Simulation summary

According to RPBE, a Ge dangling bond (backed by three Ge) near the interface of GeO2 on Ge(110) (0.8 Å into the Ge from interface 2, total charge 0, reaction: Ge• + H2 → Ge-H + H) (remark: one path at one site in one model; the released atom ends up bonded, not free; not checked against measurements) has a forward energy barrier of 1.42 eV, a reverse reaction barrier of 0.88 eV and a ΔE = E_final − E_initial of 0.54 eV. At the r2SCAN+rVV10 level, a regular near-interface Si–Si bond in SiO2/Si0.75Ge0.25(001) (Si0.75Ge0.25 pseudomorphic to Si) (1.5 Å into the Si0.75Ge0.25 from interface 1, total charge 0, reaction: Si-Si + HF → Si-F + H-Si) (remark: one path at one site in one model; not checked against measurements) shows a forward energy barrier of 0.11 eV, a reverse reaction barrier of 1.80 eV and a ΔE = E_final − E_initial of -1.69 eV. At the HISS level, an O vacancy near the interface of SiO2 on the polar faces of 4H-SiC (model 3) (0.6 Å into the amorphous SiO2 from interface 2, the C face, (000-1), of 4H-SiC against SiO2, total charge +1, reaction: among the atoms of Si-H-C, a step that breaks C-H and Si-H and forms C-Si and O-H) (remark: one path at one site in one model; a more direct path may be much lower; the reactants have a lower arrangement; not checked against measurements) shows a forward energy barrier of 0.77 eV. According to r2SCAN, a Si dangling bond (backed by three Si, a centre of the Pb family) near the interface of Si(001)/SiO2 interface (0.9 Å into the Si from interface 1, total charge 0, reaction: Si-Cl + H2O → Si-OH + HCl) (remark: one path at one site in one model; not checked against measurements) has a forward energy barrier of 1.54 eV. According to HISS, a Ga dangling bond (backed by three N) near the interface of SiO2 on the polar faces of GaN (0.7 Å into the GaN from interface 1, the Ga face, (0001), of GaN against SiO2, total charge 0, reaction: among the atoms of Ga-Cl + H2O, a step that breaks Ga-O, Ga-O and Ga-Cl and forms Ga-Cl, Ga-O and Ga-O) (remark: one path at one site in one model; a more direct path may be much lower; not checked against measurements) has a forward energy barrier of 1.37 eV and a reverse reaction barrier of 1.79 eV. At the r2SCAN+rVV10 level, a normal Si–O bond near the interface of SiO2 on Si0.5Ge0.5(001) with its lattice strained to that of Si (0.6 Å into the Si0.5Ge0.5 from interface 1, total charge 0, reaction: Si-O + HF → Si-F + H-O) (remark: one path at one site in one model; not checked against measurements) shows a forward energy barrier of 1.03 eV, a reverse reaction barrier of 0.41 eV and a ΔE = E_final − E_initial of 0.61 eV.